An atomically thin sheet of W2SeTe3 (Pm, monoclinic) (2L) was studied in r²SCAN (remark: doubtful), where its D(E) averaged from about 0.2 eV below to about 0.2 eV above E_F equals 0.131 states/eV per atom.
Lead replacing gallium in corundum-type gallium oxide (1-in-16 replacement) was studied in GGA-PBE, where its lattice parameter a equals 5.128 Å, its cell length c equals 13.76 Å, its average of the 6 shortest interatomic distances from the doping site equals 2.284 Å and its ΔV/V (per-atom volumes) equals 3.712 %.